With HSEsol, we obtain for a neutral vacancy on the In sublattice in CaZnIn (Pnma) (simulation box of 24 atoms) a density of states within about 0.4 eV of the Fermi level of 0.372 states/eV per atom.

Calculations on MgGa$_{2}$O$_{4}$ (R3m) with DD-RSH-CAM yield a computed band gap of 6.1 eV.

Calculations on a neutral vacancy on the vanadium sublattice in VMoMn$_{4}$ (F$\bar{4}$3m) (24 atoms per supercell, pure elements as reference) with hybrid DFT (HSE06) (remark: doubtful: it includes the strain energy of another functional's geometry) yield a formation energy of 3.7 eV.

Calculations on a Bi dopant on a Te site in Cs$_{2}$PdSeTe (Cm) (site fraction 1/7) with DFT (r2SCAN) yield a net spin moment of the cell of 1 μB and a largest spin moment on one atom of 0.254 μB.

Calculations on MgScPd6 (P4/mmm) with DFT (r2SCAN) yield a lattice constant a of 3.959 Å, a lattice constant c of 7.888 Å, a density of 9.505 g/cm³, a mean distance to the nearest neighbour of 2.790 Å and a mean distance from Pd to its 12 nearest neighbours of 2.796 Å.

Calculations on As_Se (site 4 of 4) in Mo₃ReSe₈ (#44) (1-in-16 replacement) with DFT (r2SCAN) (remark: doubtful: it includes the strain energy of another functional's geometry) yield a substitution energy of 0.0 eV.

With hybrid DFT (HSE06), we obtain for InGa4P2Sb3 (R3m) (remark: doubtful: it includes the strain energy of another functional's geometry) a formation energy of -0.3 eV/atom.

With DFT (r2SCAN), we obtain for an As dopant on a Te site (next to 3 Sb) in a sheet of ScSbSe$_{2}$Te (site fraction 1/6) a computed widest gap near the Fermi level of 1.023 eV and a computed gap between filled and empty levels of 0.000 eV.